Relaxed structures from a DFT study of interstitial Au at the perfect 60° dislocation in Si (Fd-3m)

They can include metastable forms and reference structures, such as a clean host or a free molecule. Learned potentials proposed many of the starting structures, and made any amorphous part.

The defect in the dipole's cell (AuSi576, charge +1), relaxed in r2SCAN:
577
Lattice="18.2425 -18.9558 -1.0481 21.6862 18.9558 0.6063 0 0 15.3992" pbc="T T T"
Si 23.817 -0.399 -0.198
Si 25.956 0.45 -0.227
Si 17.619 -2.76 -0.063
Si 19.829 -16.199 0.015
Si 22.113 -15.4 0.025
Si 20.047 -6.721 0.049
Si 22.259 -5.923 0.046
Si 15.472 -3.598 0.006
Si 22.101 -3.559 -0.039
Si 24.31 -2.734 -0.018
Si 15.489 -15.431 0.073
Si 15.64 -13.081 0.14
Si 22.276 -13.031 0.072
Si 24.549 -12.267 0.111
Si 17.845 -12.249 0.091
Si 17.891 -9.89 0.108
Si 24.595 -9.872 0.107
Si 20.101 -9.084 0.082
Si 13.499 -6.835 0.147
Si 26.845 -6.645 0.119
Si 15.639 -5.951 0.087
Si 11.299 -3.181 0.142
Si 13.541 -9.152 0.178
Si 26.851 -9.071 0.165
Si 29.098 -5.754 0.183
Si 29.105 -3.304 0.158
Si 11.342 -9.882 0.347
Si 10.891 -0.933 0.331
Si 31.558 -2.632 0.369
Si 9.13 -6.144 0.485
Si 38.818 -0.426 0.528
Si 32.246 -0.324 0.458
Si 34.519 0.401 0.531
Si 6.915 -6.784 0.607
Si 9.145 -3.858 0.589
Si 34.957 2.735 0.739
Si 4.996 -2.748 0.759
Si 30.795 3.845 0.905
Si 33.027 6.769 0.886
Si 5.438 -0.411 0.972
Si 7.712 0.311 1.04
Si 1.162 0.413 0.982
Si 30.812 6.129 1.006
Si 29.05 0.908 1.137
Si 8.4 2.622 1.134
Si 28.598 9.866 1.145
Si 28.64 3.156 1.328
Si 10.84 3.293 1.339
Si 10.841 5.748 1.293
Si 26.434 6.821 1.334
Si 13.09 9.067 1.31
Si 26.398 9.138 1.308
Si 17.674 5.914 1.429
Si 24.292 5.941 1.388
Si 13.092 6.639 1.354
Si 19.885 6.711 1.427
Si 19.839 9.074 1.401
Si 15.35 9.855 1.378
Si 22.048 9.882 1.374
Si 15.405 12.245 1.385
Si 22.101 12.24 1.397
Si 17.678 13.015 1.421
Si 24.308 13.066 1.353
Si 24.465 15.418 1.423
Si 15.615 2.727 1.49
Si 22.299 2.751 1.532
Si 17.822 3.549 1.508
Si 24.446 3.588 1.459
Si 17.872 15.38 1.491
Si 20.147 16.186 1.491
Si 13.967 -0.458 1.671
Si 20.529 -0.413 1.714
Si 27.178 -0.293 1.72
Si 16.103 0.389 1.656
Si 22.704 0.409 1.716
Si 18.749 -3.569 1.876
Si 25.54 -3.497 1.938
Si 14.371 -2.808 1.925
Si 20.932 -2.759 1.862
Si 16.526 -16.238 1.977
Si 18.762 -15.398 1.951
Si 18.931 -13.038 2.005
Si 21.169 -12.237 1.998
Si 21.219 -9.869 2.006
Si 16.795 -9.099 2.038
Si 23.457 -9.079 2.021
Si 16.736 -6.746 2.012
Si 23.418 -6.699 1.982
Si 18.919 -5.929 1.965
Si 25.652 -5.881 2.018
Si 12.362 -3.91 2.047
Si 27.781 -2.604 1.997
Si 14.578 -12.264 2.072
Si 14.612 -9.927 2.099
Si 27.975 -9.919 2.108
Si 30.235 -6.621 2.13
Si 12.435 -6.192 2.124
Si 32.525 -5.883 2.248
Si 10.238 -9.165 2.31
Si 32.651 -3.497 2.299
Si 31.169 0.709 2.271
Si 10.231 -6.865 2.37
Si 35.001 -2.763 2.358
Si 35.513 -0.433 2.449
Si 8.128 -2.953 2.55
Si 37.781 0.381 2.464
Si 5.869 -5.966 2.557
Si 5.943 -3.639 2.652
Si 33.958 3.613 2.679
Si 10.846 -0.901 2.776
Si 31.754 2.932 2.766
Si 34.058 5.943 2.781
Si 2.199 -0.398 2.909
Si 4.485 0.406 2.943
Si 8.569 -0.67 2.96
Si 4.955 2.744 2.998
Si 29.717 6.827 2.98
Si 29.699 9.129 3.041
Si 7.301 3.466 3.062
Si 7.42 5.858 3.093
Si 27.55 6.05 3.236
Si 9.708 6.601 3.195
Si 11.964 9.903 3.217
Si 25.312 9.932 3.23
Si 12.146 2.626 3.32
Si 14.284 5.88 3.301
Si 16.52 6.689 3.344
Si 23.184 6.739 3.307
Si 16.486 9.067 3.312
Si 23.136 9.089 3.291
Si 18.725 9.857 3.328
Si 18.783 12.223 3.343
Si 25.35 12.258 3.264
Si 21.022 13.028 3.336
Si 25.548 2.805 3.397
Si 14.391 3.496 3.379
Si 21.163 3.561 3.436
Si 27.637 3.725 3.353
Si 21.003 5.92 3.358
Si 21.208 15.387 3.404
Si 23.448 16.219 3.381
Si 12.686 0.306 3.501
Si 18.982 2.75 3.453
Si 17.207 -0.425 3.621
Si 19.367 0.402 3.606
Si 26.072 0.492 3.637
Si 23.908 -0.39 3.662
Si 22.098 -3.555 3.807
Si 17.627 -2.767 3.79
Si 24.31 -2.737 3.826
Si 19.823 -16.197 3.866
Si 15.468 -15.433 3.908
Si 22.105 -15.394 3.875
Si 22.272 -13.028 3.922
Si 17.841 -12.253 3.939
Si 20.099 -9.086 3.929
Si 20.046 -6.721 3.895
Si 15.638 -5.959 3.942
Si 22.258 -5.922 3.892
Si 15.482 -3.604 3.85
Si 11.221 -3.001 3.857
Si 15.631 -13.079 3.977
Si 24.545 -12.265 3.958
Si 17.888 -9.892 3.956
Si 24.591 -9.873 3.955
Si 26.847 -9.074 4.012
Si 26.838 -6.65 3.964
Si 29.089 -5.763 4.02
Si 29.083 -3.313 3.961
Si 13.544 -9.186 4.057
Si 13.512 -6.876 4.051
Si 11.338 -9.908 4.202
Si 31.509 -2.642 4.199
Si 32.068 -0.309 4.208
Si 9.139 -6.1 4.323
Si 34.41 0.407 4.334
Si 9.137 -3.801 4.414
Si 38.809 -0.431 4.377
Si 6.926 -6.761 4.451
Si 5.024 -2.749 4.627
Si 34.926 2.732 4.569
Si 33.016 6.739 4.742
Si 1.138 0.418 4.825
Si 30.804 3.781 4.773
Si 5.544 -0.423 4.863
Si 30.802 6.08 4.867
Si 7.886 0.289 4.978
Si 8.435 2.627 4.995
Si 28.604 9.885 4.991
Si 10.847 5.75 5.148
Si 26.429 6.849 5.133
Si 26.4 9.161 5.132
Si 10.856 3.3 5.199
Si 24.288 5.963 5.226
Si 13.097 6.637 5.208
Si 13.091 9.062 5.162
Si 15.347 9.859 5.226
Si 22.051 9.878 5.228
Si 15.399 12.251 5.227
Si 24.315 13.061 5.214
Si 15.604 2.726 5.337
Si 28.713 2.986 5.3
Si 24.426 3.616 5.293
Si 17.671 5.908 5.282
Si 19.884 6.706 5.281
Si 19.839 9.07 5.253
Si 22.105 12.237 5.251
Si 17.672 13.015 5.268
Si 17.843 15.38 5.323
Si 24.485 15.416 5.289
Si 20.125 16.184 5.332
Si 22.288 2.759 5.372
Si 17.819 3.541 5.36
Si 13.837 -0.504 5.495
Si 20.521 -0.415 5.539
Si 16.002 0.377 5.492
Si 22.678 0.412 5.518
Si 27.22 -0.323 5.62
Si 18.749 -3.574 5.729
Si 20.929 -2.759 5.708
Si 16.502 -16.235 5.821
Si 18.748 -15.403 5.801
Si 21.164 -12.242 5.85
Si 23.409 -6.707 5.832
Si 18.925 -5.932 5.816
Si 12.291 -3.743 5.81
Si 25.522 -3.513 5.783
Si 14.375 -2.812 5.763
Si 27.765 -2.646 5.814
Si 18.923 -13.043 5.856
Si 14.593 -12.281 5.928
Si 21.213 -9.873 5.857
Si 16.799 -9.099 5.889
Si 23.452 -9.086 5.871
Si 16.743 -6.744 5.863
Si 12.387 -6.068 5.941
Si 25.643 -5.894 5.867
Si 14.628 -9.954 5.959
Si 27.974 -9.914 5.957
Si 30.232 -6.614 5.972
Si 32.522 -5.875 6.092
Si 32.644 -3.485 6.133
Si 10.242 -9.151 6.151
Si 10.222 -6.847 6.21
Si 34.991 -2.758 6.2
Si 31.363 0.646 6.221
Si 35.456 -0.421 6.261
Si 37.749 0.383 6.297
Si 29.078 0.866 6.327
Si 5.886 -5.961 6.412
Si 8.19 -2.952 6.423
Si 5.988 -3.631 6.517
Si 33.998 3.617 6.541
Si 31.81 2.926 6.636
Si 34.071 5.944 6.636
Si 2.178 -0.395 6.732
Si 4.446 0.417 6.749
Si 4.955 2.749 6.838
Si 29.713 6.838 6.824
Si 8.772 -0.728 6.918
Si 7.301 3.481 6.901
Si 7.419 5.868 6.938
Si 29.704 9.141 6.884
Si 9.708 6.607 7.044
Si 27.579 3.874 7.126
Si 27.51 6.161 7.062
Si 23.143 9.086 7.145
Si 11.963 9.907 7.065
Si 25.329 9.907 7.088
Si 25.368 12.244 7.118
Si 12.149 2.594 7.179
Si 25.529 2.843 7.215
Si 14.388 3.485 7.234
Si 14.281 5.871 7.155
Si 21.011 5.917 7.21
Si 16.515 6.687 7.193
Si 23.195 6.734 7.164
Si 16.483 9.067 7.158
Si 18.72 9.856 7.176
Si 18.778 12.223 7.188
Si 21.016 13.025 7.183
Si 21.192 15.385 7.243
Si 23.428 16.224 7.218
Si 18.987 2.748 7.304
Si 21.17 3.558 7.29
Si 17.209 -0.419 7.44
Si 12.749 0.279 7.424
Si 19.383 0.401 7.443
Si 25.869 0.505 7.373
Si 23.767 -0.403 7.482
Si 17.62 -2.762 7.635
Si 19.826 -16.2 7.711
Si 22.111 -15.401 7.723
Si 20.043 -6.724 7.749
Si 22.254 -5.925 7.744
Si 15.472 -3.6 7.706
Si 22.084 -3.56 7.657
Si 24.289 -2.733 7.665
Si 15.475 -15.436 7.776
Si 15.633 -13.085 7.84
Si 22.274 -13.033 7.771
Si 17.84 -12.253 7.792
Si 24.548 -12.269 7.811
Si 17.887 -9.893 7.808
Si 24.591 -9.874 7.806
Si 20.098 -9.087 7.781
Si 13.498 -6.838 7.847
Si 26.834 -6.648 7.813
Si 15.639 -5.953 7.787
Si 29.084 -3.32 7.774
Si 11.3 -3.182 7.843
Si 13.54 -9.156 7.878
Si 26.847 -9.074 7.863
Si 29.088 -5.768 7.869
Si 11.341 -9.888 8.048
Si 10.893 -0.934 8.031
Si 31.531 -2.646 8.062
Si 32.209 -0.339 8.145
Si 9.13 -6.145 8.184
Si 38.808 -0.426 8.213
Si 34.491 0.4 8.23
Si 6.916 -6.786 8.307
Si 9.146 -3.859 8.29
Si 34.936 2.731 8.441
Si 4.996 -2.747 8.458
Si 30.8 3.824 8.603
Si 33.027 6.761 8.587
Si 5.44 -0.411 8.671
Si 7.713 0.311 8.739
Si 1.156 0.412 8.675
Si 30.815 6.114 8.713
Si 28.948 0.921 8.763
Si 8.401 2.622 8.833
Si 28.599 9.863 8.844
Si 10.841 3.292 9.04
Si 10.841 5.747 8.993
Si 26.438 6.812 9.035
Si 13.09 9.064 9.009
Si 26.4 9.132 9.008
Si 28.646 3.171 9.055
Si 17.675 5.913 9.129
Si 24.291 5.943 9.09
Si 13.093 6.637 9.056
Si 19.886 6.71 9.127
Si 19.839 9.073 9.1
Si 15.347 9.861 9.073
Si 22.049 9.879 9.075
Si 22.101 12.237 9.097
Si 15.401 12.255 9.07
Si 17.674 13.019 9.114
Si 24.308 13.066 9.051
Si 24.465 15.418 9.121
Si 15.617 2.726 9.191
Si 22.296 2.753 9.231
Si 17.824 3.548 9.209
Si 24.444 3.591 9.161
Si 17.845 15.387 9.167
Si 20.13 16.187 9.179
Si 27.008 -0.217 9.319
Si 13.97 -0.458 9.372
Si 20.521 -0.413 9.416
Si 16.107 0.389 9.358
Si 22.694 0.411 9.417
Si 27.637 -2.517 9.476
Si 18.763 -15.398 9.648
Si 18.746 -3.57 9.577
Si 14.373 -2.809 9.626
Si 20.929 -2.759 9.565
Si 16.527 -16.238 9.672
Si 18.931 -13.038 9.704
Si 21.17 -12.236 9.697
Si 21.218 -9.869 9.706
Si 16.79 -9.105 9.738
Si 23.456 -9.078 9.721
Si 16.732 -6.75 9.712
Si 23.413 -6.699 9.683
Si 18.916 -5.931 9.666
Si 25.65 -5.886 9.719
Si 12.363 -3.911 9.747
Si 25.47 -3.506 9.65
Si 14.566 -12.278 9.774
Si 14.605 -9.937 9.799
Si 27.975 -9.915 9.807
Si 30.245 -6.613 9.814
Si 12.435 -6.193 9.824
Si 32.535 -5.884 9.945
Si 10.237 -9.167 10.009
Si 32.66 -3.501 9.995
Si 31.156 0.641 10.013
Si 10.23 -6.866 10.07
Si 35.006 -2.763 10.054
Si 35.52 -0.432 10.138
Si 8.127 -2.952 10.249
Si 37.786 0.38 10.155
Si 5.868 -5.965 10.254
Si 5.942 -3.638 10.351
Si 33.926 3.579 10.391
Si 10.846 -0.901 10.476
Si 31.7 2.912 10.502
Si 34.042 5.92 10.485
Au 29.405 -1.141 10.559
Si 2.197 -0.398 10.601
Si 4.484 0.406 10.639
Si 8.569 -0.67 10.66
Si 4.956 2.744 10.696
Si 29.715 6.824 10.681
Si 29.699 9.128 10.74
Si 7.301 3.467 10.76
Si 7.421 5.86 10.792
Si 27.549 6.046 10.942
Si 9.709 6.603 10.895
Si 11.964 9.905 10.915
Si 25.311 9.933 10.926
Si 12.147 2.626 11.02
Si 14.285 5.88 11.002
Si 16.52 6.692 11.041
Si 23.186 6.731 11.014
Si 16.485 9.071 11.007
Si 23.137 9.085 10.993
Si 18.724 9.859 11.025
Si 18.781 12.227 11.037
Si 25.349 12.259 10.961
Si 21.021 13.029 11.033
Si 25.543 2.803 11.103
Si 14.392 3.496 11.08
Si 21.166 3.561 11.14
Si 27.635 3.719 11.08
Si 21.003 5.919 11.058
Si 21.201 15.389 11.093
Si 23.442 16.22 11.074
Si 12.687 0.306 11.201
Si 18.984 2.749 11.155
Si 17.213 -0.424 11.325
Si 19.374 0.403 11.315
Si 23.891 -0.382 11.373
Si 26.053 0.492 11.351
Si 22.091 -3.555 11.515
Si 17.629 -2.766 11.493
Si 19.827 -16.195 11.563
Si 15.484 -15.423 11.607
Si 22.109 -15.391 11.573
Si 22.276 -13.024 11.621
Si 17.846 -12.249 11.638
Si 20.101 -9.084 11.629
Si 20.046 -6.719 11.596
Si 15.639 -5.958 11.642
Si 22.258 -5.921 11.595
Si 15.484 -3.603 11.551
Si 11.221 -3.001 11.556
Si 24.298 -2.725 11.554
Si 15.638 -13.073 11.678
Si 24.55 -12.259 11.658
Si 17.89 -9.889 11.656
Si 24.598 -9.863 11.654
Si 26.858 -9.061 11.712
Si 26.848 -6.626 11.665
Si 29.114 -5.743 11.7
Si 13.544 -9.186 11.757
Si 13.512 -6.876 11.751
Si 29.238 -3.268 11.838
Si 11.338 -9.907 11.902
Si 9.138 -6.099 12.022
Si 31.658 -2.648 11.977
Si 32.188 -0.304 11.97
Si 6.925 -6.759 12.148
Si 9.137 -3.8 12.113
Si 38.816 -0.43 12.071
Si 34.493 0.423 12.056
Si 5.021 -2.748 12.324
Si 34.947 2.746 12.278
Si 33.016 6.739 12.444
Si 1.143 0.419 12.52
Si 30.785 3.792 12.502
Si 5.541 -0.422 12.561
Si 30.8 6.091 12.571
Si 7.884 0.29 12.677
Si 8.434 2.628 12.694
Si 28.601 9.888 12.687
Si 10.848 5.752 12.847
Si 26.423 6.856 12.831
Si 26.396 9.167 12.828
Si 10.856 3.301 12.898
Si 24.292 5.948 12.934
Si 13.097 6.641 12.907
Si 13.092 9.067 12.861
Si 15.35 9.859 12.925
Si 22.05 9.879 12.926
Si 15.405 12.25 12.928
Si 22.103 12.239 12.949
Si 24.313 13.063 12.912
Si 15.606 2.727 13.038
Si 28.704 2.983 13.032
Si 24.437 3.594 13.018
Si 17.671 5.909 12.98
Si 19.884 6.708 12.98
Si 19.838 9.072 12.951
Si 17.677 13.014 12.966
Si 17.853 15.379 13.021
Si 24.48 15.418 12.984
Si 20.132 16.185 13.028
Si 22.291 2.759 13.077
Si 17.82 3.542 13.059
Si 13.838 -0.503 13.195
Si 16.003 0.378 13.193
Si 22.694 0.416 13.245
Si 20.535 -0.413 13.251
Si 27.252 -0.316 13.344
Si 18.752 -3.572 13.432
Si 20.931 -2.759 13.419
Si 16.516 -16.231 13.52
Si 18.758 -15.4 13.499
Si 21.168 -12.238 13.549
Si 23.416 -6.703 13.532
Si 18.927 -5.93 13.517
Si 12.291 -3.742 13.509
Si 25.539 -3.508 13.496
Si 14.375 -2.811 13.463
Si 18.928 -13.04 13.555
Si 14.597 -12.276 13.628
Si 21.217 -9.87 13.556
Si 16.801 -9.096 13.589
Si 23.457 -9.082 13.571
Si 16.744 -6.742 13.563
Si 12.387 -6.067 13.64
Si 25.652 -5.887 13.573
Si 27.786 -2.63 13.598
Si 14.63 -9.951 13.659
Si 27.978 -9.907 13.657
Si 30.242 -6.591 13.68
Si 10.241 -9.148 13.849
Si 32.542 -5.882 13.803
Si 10.222 -6.845 13.908
Si 32.733 -3.502 13.898
Si 35.05 -2.76 13.922
Si 31.389 0.661 13.937
Si 35.508 -0.423 13.983
Si 37.783 0.386 14.002
Si 5.885 -5.96 14.11
Si 8.188 -2.952 14.122
Si 29.102 0.876 14.084
Si 5.985 -3.63 14.215
Si 34.007 3.625 14.246
Si 31.82 2.941 14.35
Si 34.077 5.951 14.338
Si 2.177 -0.394 14.433
Si 4.445 0.418 14.449
Si 4.955 2.75 14.538
Si 29.706 6.85 14.523
Si 8.769 -0.727 14.617
Si 7.301 3.483 14.6
Si 7.42 5.871 14.637
Si 29.701 9.15 14.581
Si 9.71 6.612 14.743
Si 27.562 3.894 14.836
Si 27.501 6.176 14.758
Si 23.143 9.087 14.844
Si 11.966 9.919 14.762
Si 25.327 9.911 14.786
Si 25.366 12.248 14.817
Si 12.148 2.595 14.878
Si 25.549 2.799 14.941
Si 14.387 3.486 14.933
Si 14.281 5.872 14.854
Si 21.011 5.918 14.909
Si 16.515 6.687 14.892
Si 23.195 6.734 14.864
Si 16.483 9.066 14.859
Si 18.721 9.856 14.876
Si 18.779 12.223 14.89
Si 21.016 13.027 14.883
Si 21.194 15.386 14.943
Si 23.429 16.224 14.918
Si 18.988 2.75 15.004
Si 21.17 3.559 14.993
Si 17.21 -0.419 15.14
Si 12.747 0.28 15.123
Si 19.384 0.402 15.146
